AlH(CH3)Cl adsorbed on Al-terminated NiAl(100) was studied in rev-vdW-DF2, where its ZPE change on adsorption equals 0.05 eV, its q_Bader(ads) equals -1.19 e, its Δφ on adsorption at 1.0 nm² per adsorbate equals 0.03 eV and its maximum harmonic vibrational wavenumber of the adsorbate equals 3019 cm⁻¹.
AlCp adsorbed on Al/Ru-terminated RuAl(110) was studied in rev-vdW-DF2 (remark: an adsorbate's ring lies on the surface, and has nearly left its metal), where its ZPE change on adsorption equals -0.02 eV, its q_Bader(ads) equals 0.44 e, its Δφ on adsorption at 1.01 nm² per adsorbate equals -0.71 eV and its maximum harmonic vibrational wavenumber of the adsorbate equals 3086 cm⁻¹.
Al(CH₃CH(CH₂)CH₃)2(CH₂CHCH₂) on an Al-terminated Ni₂Al₃(101̄1) slab was studied in rev-vdW-DF2 (remark: some starts fell apart, so it may be short-lived), where its ZPE change on adsorption equals -0.06 eV, its q_Bader(ads) equals -1.88 e, its Δφ on adsorption at 1.93 nm² per adsorbate equals -0.05 eV and its maximum harmonic vibrational wavenumber of the adsorbate equals 3000 cm⁻¹.